Computed values

Al substituting for Co at the Σ5 (310)[001] symmetric tilt grain boundary in fluorite CoSi2, solute coverage of one atom per 0.89 nm² | DFT (r2SCAN) (remark: not checked against measurements) | solute segregation energy to the energetically preferred site from a substitutional site in bulk CoSi2 (negative if bound): -2.25 eV